Computed values

formula  space group  functional  result  measured
CsCl-type cesium bromide  Pm-3m  PBEsol  mass density 4.63 g/cm3  density 4.43 g/cm³ (CsCl type)
LiBaVO4  P63  r2SCAN  mass density 4.00 g/cm3; formation energy with respect to competing phases 36 meV atom⁻¹; cohesive energy per atom 5.69 eV/atom  -